Computed values

Crystal; Space group; Theory; Remark; Result
LaBiRuO₅ (lanthanum bismuth ruthenium oxide); P2₁/c, No. 14; PET-OMat, harmonic, on a structure that the potential relaxed and DFT didn't; -; "lowest zone-center optical phonon frequency (MLIP, imaginary shown as negative) 35 cm^-1; highest zone-centre mode wavenumber from an ML force field neglecting LO/TO splitting 571 cm^-1; lowest cell-doubling zone-boundary phonon frequency (MLIP, imaginary modes shown as negative) 32 cm^-1; most negative phonon frequency (MLIP, 0 if no imaginary modes) 0 cm^-1; phonon ω_max (MLIP) 572 cm^-1; mean phonon frequency ⟨ω⟩ (MLIP) 279 cm^-1"
MnHfF6; Fm-3m; the RPA on formation and cohesion (on r2SCAN's orbitals); from α-Mn; random-phase-approximation (RPA) formation energy -3.55 eV per atom